compound; symmetry; theory; hole mass (harmonic mean over directions) [m_e]
B2 Ga1 N2 P1; Fmm2; rev-vdW-DF2; 0.842